Compound  Case  Method  Remark  Shortest edge of the pseudocubic cell [Å]  Middle edge of the pseudocubic cell [Å]  Longest edge of the pseudocubic cell [Å]
antipolar orthorhombic (Pbca) HfO2 with Gd on 6.25% of the cation sites and compensating vacancies on 1.56% of the O sites  clamped to the polar phase's (111) plane at +3% biaxial strain, in its own lowest orientation, one quasi-random Hf30Gd2O63 cell  DFT-LDA  not checked against measurements  5.075  5.082  5.236
Ba/Ta-codoped Hf0.5Zr0.5O2 in the antipolar Pbca phase, 6.25 cation% Ba and 12.5 cation% Ta  relaxed lattice parameters and positions (zero stress), one Hf13Zr13Ta4Ba2O64 SQS, no configurational averaging  GGA-PBEsol  not checked against measurements  5.039  5.091  5.264
(Sc, H)-codoped Pbcn Hf0.5Zr0.5O2 with 3.12% of the cations replaced by Sc and 1.56% of the anions by H  relaxed lattice parameters and positions (zero stress), one Zr16Hf15ScO63H SQS, no configurational averaging  GGA-PBEsol  not checked against measurements  4.949  5.196  5.685
Ga/V-codoped ZrO2 in the antipolar Pbca phase, 3.12 cation% Ga and 3.12 cation% V  relaxed lattice parameters and positions (zero stress), one Zr30GaVO64 SQS, no configurational averaging  r²SCAN+rVV10  not checked against measurements  5.016  5.069  5.236
Al/Mo-codoped HfO2 in the antipolar Pbca phase, 6.25 cation% Al and 3.12 cation% Mo  relaxed lattice parameters and positions (zero stress), one Hf29Al2MoO64 SQS, no configurational averaging  r²SCAN+rVV10  not checked against measurements  4.962  5.030  5.190
non-polar orthorhombic (Pbcn) HfO2 with Mg on 3.12% of the cation sites and Ta on 6.25% of the cation sites  stress-free, one quasi-random Hf29Ta2MgO64 cell  DFT-LDA  not checked against measurements  4.865  5.137  5.638
Tb-doped m-HfO2 (P21/c), 18.8 cat% Tb, with 4.69% compensating O vacancies  relaxed lattice parameters and positions (zero stress), one Hf26Tb6O61 SQS, no configurational averaging  HSE  not checked against measurements  5.208  5.215  5.347
Y-doped m-HfO2 (P21/c), 12.5 cat% Y, with 3.12% compensating O vacancies  lattice-matched to the polar phase's (001) plane under -2% biaxial strain, own minimum-energy orientation, cation disorder from a single Hf28Y4O62 SQS  r²SCAN  not checked against measurements  4.967  5.156  5.400